Computed values

## high-temperature hexagonal caesium copper trichloride, pressure: 1 GPa
PBE results
density of electronic states g(E) within roughly 0.2 eV on either side of the Fermi level: 0.765 states/eV per atom
spin polarization near EF: -96.98 %
maximum spin magnetic moment on a single atom: 0.529 Bohr magnetons
lab value: CsCuCl3 (hexagonal, P6122) at ambient pressure: ordered moment = 0.58 μB (for Cu, 4.2 K)

## iron monosulfide (space group P4/nmm)
r2SCAN+rVV10 results
density of electronic states g(E) within roughly 0.2 eV on either side of the Fermi level: 0.471 states/eV per atom
⟨vF⟩: 3.435 10⁵ m/s

## dipotassium hexachlorotungstate (space group Fm-3m)
PBE results
density of electronic states g(E) within roughly 0.2 eV on either side of the Fermi level: 1.080 states/eV per atom

## strontium digallide (space group P6/mmm), -3% strain applied along the [1-100] axis
r2SCAN results
density of electronic states g(E) within roughly 0.2 eV on either side of the Fermi level: 0.374 states/eV per atom
⟨vF⟩: 6.220 10⁵ m/s
stress along the uniaxial loading direction (positive for tension): -4.096 GPa

## CaGaN (space group P4/nmm)
PBE results
density of electronic states g(E) within roughly 0.2 eV on either side of the Fermi level: 0.146 states/eV per atom

## Ga2S2Se (space group P-3m1), pressure: 2 GPa
rVV10 results
density of electronic states g(E) within roughly 0.2 eV on either side of the Fermi level: 0.528 states/eV per atom

## LuTiSi (space group P4/nmm)
PBEsol+U results
density of electronic states g(E) within roughly 0.2 eV on either side of the Fermi level: 0.899 states/eV per atom

## Zr2Ti2NbN5 (space group Immm), (100) in-plane biaxial strain of +3%
PBEsol results
density of electronic states g(E) within roughly 0.2 eV on either side of the Fermi level: 0.386 states/eV per atom
strain energy Es: 30.32 meV/atom
half-trace of the in-plane stress tensor (compression negative): 15.26 GPa

## HfRuNiSi2 (space group I-4m2)
PBEsol results
density of electronic states g(E) within roughly 0.2 eV on either side of the Fermi level: 0.479 states/eV per atom

## Ru (space group Fm-3m)
LDA results
density of electronic states g(E) within roughly 0.2 eV on either side of the Fermi level: 1.050 states/eV per atom
⟨vF⟩: 6.966 10⁵ m/s

## FeNi (space group R-3m), with the lattice vectors of FePd
PBEsol results
density of electronic states g(E) within roughly 0.2 eV on either side of the Fermi level: 1.364 states/eV per atom
⟨vF⟩: 2.684 10⁵ m/s
spin polarization near EF: -74.06 %
maximum spin magnetic moment on a single atom: 2.914 Bohr magnetons
lab value: unstrained Fe0.5Ni0.5 (alloy, Fm-3m): ordered moment = 2.54 μB (single crystal, for Fe, 300 K, disordered, neutron scattering)

## C15 HfCo2
LDA results
remark: doubtful: the average over energy may be far from the value at the Fermi level itself, and can even change the other way
density of electronic states g(E) within roughly 0.2 eV on either side of the Fermi level: 1.452 states/eV per atom

## fluorite-type CoSi2 (space group Fm-3m)
rSCAN results
density of electronic states g(E) within roughly 0.2 eV on either side of the Fermi level: 0.321 states/eV per atom
⟨vF⟩: 7.908 10⁵ m/s

## La2RuBiO6 (space group Fm-3m)
AM05 results
density of electronic states g(E) within roughly 0.2 eV on either side of the Fermi level: 0.403 states/eV per atom
spin polarization near EF: -56.69 %
maximum spin magnetic moment on a single atom: 0.509 Bohr magnetons

## LaTiAl4 (space group P6/mmm), +4.5% strain applied along the [11-20] axis
rev-vdW-DF2 results
density of electronic states g(E) within roughly 0.2 eV on either side of the Fermi level: 0.699 states/eV per atom
strain energy Es: 15.51 meV/atom
stress along the uniaxial loading direction (positive for tension): 5.408 GPa

## Ga3AlN2P2 (space group P3m1)
PBEsol results
density of electronic states g(E) within roughly 0.2 eV on either side of the Fermi level: 0.090 states/eV per atom

## Ga2AlBi3 (space group I-4m2)
revPBE results
remark: doubtful
density of electronic states g(E) within roughly 0.2 eV on either side of the Fermi level: 0.076 states/eV per atom

## PbSrFeBiO6 (space group F-43m), pressure: 6 GPa
PBEsol results
remark: not the ground state
density of electronic states g(E) within roughly 0.2 eV on either side of the Fermi level: 0.301 states/eV per atom
spin polarization near EF: -81.64 %
maximum spin magnetic moment on a single atom: 2.342 Bohr magnetons

## Hf2ZrTiN4 (space group Cm), (010) in-plane biaxial strain of +3%
PBEsol results
density of electronic states g(E) within roughly 0.2 eV on either side of the Fermi level: 0.356 states/eV per atom
half-trace of the in-plane stress tensor (compression negative): 14.80 GPa

## ScNbNi2 (space group Pm), -1.5% strain applied along the [001] axis
PBE results
density of electronic states g(E) within roughly 0.2 eV on either side of the Fermi level: 0.817 states/eV per atom
⟨vF⟩: 1.925 10⁵ m/s
strain energy Es: 0.715 meV/atom
stress along the uniaxial loading direction (positive for tension): -0.929 GPa

## ZrWN (space group P4/nmm)
WC results
density of electronic states g(E) within roughly 0.2 eV on either side of the Fermi level: 0.897 states/eV per atom

## HgGaSSe, sheet, biaxial strain ε∥ = +2%
PBEsol results
density of electronic states g(E) within roughly 0.2 eV on either side of the Fermi level: 0.460 states/eV per atom

## HgGeSb2 (space group R3m), +1.6% uniaxial strain along [0001]
r2SCAN+SOC results
density of electronic states g(E) within roughly 0.2 eV on either side of the Fermi level: 0.283 states/eV per atom

## Sn2PbP2 (space group P-4m2)
PBE results
remark: doubtful
density of electronic states g(E) within roughly 0.2 eV on either side of the Fermi level: 0.491 states/eV per atom

## TaWSe4, sheet, with the lattice vectors of TaWS4
PBE results
density of electronic states g(E) within roughly 0.2 eV on either side of the Fermi level: 0.664 states/eV per atom

## cubic scandium(III) nitride
PBE results
density of electronic states g(E) within roughly 0.2 eV on either side of the Fermi level: 0.022 states/eV per atom
Hill shear modulus: 155.8 GPa
modulus of elasticity (Hill average): 370.9 GPa
elastic tensor component C11: 389.3 GPa
elastic tensor component C12: 104.9 GPa
elastic tensor component C44: 165.6 GPa

## yttrium dialuminide (space group Fd-3m), with the lattice vectors of LuAl2
r2SCAN results
density of electronic states g(E) within roughly 0.2 eV on either side of the Fermi level: 0.589 states/eV per atom

## beryllium (space group P63/mmc)
vdW-DF results
density of electronic states g(E) within roughly 0.2 eV on either side of the Fermi level: 0.053 states/eV per atom

## Gd2SbO2 (space group I4/mmm)
LAK results
density of electronic states g(E) within roughly 0.2 eV on either side of the Fermi level: 0.135 states/eV per atom
spin polarization near EF: -1.63 %
maximum spin magnetic moment on a single atom: 6.710 Bohr magnetons

## ZrSiGe2 (space group Pmm2)
LDA results
remark: doubtful
density of electronic states g(E) within roughly 0.2 eV on either side of the Fermi level: 0.349 states/eV per atom
⟨vF⟩: 6.198 10⁵ m/s

## ZrTaC2 (space group Pmm2), +1% biaxial strain in the (010) plane
WC results
density of electronic states g(E) within roughly 0.2 eV on either side of the Fermi level: 0.699 states/eV per atom
⟨vF⟩: 3.069 10⁵ m/s

## Ni2PAsSe6 (space group Cm), (001) in-plane biaxial strain of -2.4%
rev-vdW-DF2 results
density of electronic states g(E) within roughly 0.2 eV on either side of the Fermi level: 0.699 states/eV per atom
strain energy Es: 11.31 meV/atom
half-trace of the in-plane stress tensor (compression negative): -3.707 GPa